- PdCs2F3Cl (Amm2): vdW-DF2 (remark: doubtful) electron effective mass 2.33 m0
- NbCs3O4 (Imm2), (001) plane strained biaxially by +1.5%: vdW-DF electron effective mass 0.53 m0
- Zn2KI5 (C2): GGA-PBEsol electron effective mass 0.32 m0
- Ga5Sb3Se3 (Pmm2): GLLB-SC (remark: doubtful) electron effective mass 0.08 m0
- C4H8N2O4 (C2/m), under +1.2% shear between [100] and [010]: OFR2 (remark: doubtful) electron effective mass 1.83 m0
- ICl3 (P-1), at 1.5 GPa: r2SCAN+rVV10 (remark: doubtful) electron effective mass 0.57 m0
- Zn2HgBeSe4 (R3m), under uniaxial strain of +1% in the [0001] direction: r²SCAN electron effective mass 0.11 m0
- SnCdPb2Te4 (R3m): DFT-LDA (remark: doubtful: the gap is so narrow that the bands may be inverted) electron effective mass 0.16 m0
- C14H8O2 (P21/c), under an applied pressure of 0.5 GPa: rVV10 electron effective mass 2.56 m0
- Hg3BeSe3Te (Amm2): HSE electron effective mass 0.06 m0
- Ca5Bi2O2 (P4/mmm): GGA-PBEsol electron effective mass 0.16 m0
- AgH4C2N3Se2 (P21/c), constrained to the AgH4C2N3S2 lattice: rVV10 electron effective mass 1.04 m0
- AlBaBO3F2 (P63/m), under an applied pressure of 8 GPa: LMBJ electron effective mass 1.16 m0
- Fe2MgSr3O9 (P-3m1): LAK electron effective mass 0.62 m0
- InSc2YN4 (Pmmm): optB88-vdW electron effective mass 0.31 m0
- IrKSe2 (P-3m1): GGA-PBEsol electron effective mass 0.35 m0